Computed values

[r2SCAN] a-InGaZnO₄ at a low density of 4.75 g/cm³, 24 Ga atoms, defect-free, melt-quenched sample 5 (remark: not checked against measurements; a learned potential made the glass): mean Ga 1s core-level binding-energy shift in the initial-state approximation for the 20 sites bonded to 4 O, with respect to the mean of all Ga sites = 0.01 eV, mean Ga 1s core-level binding-energy shift in the initial-state approximation for the 4 sites bonded to 5 O, with respect to the mean of all Ga sites = -0.04 eV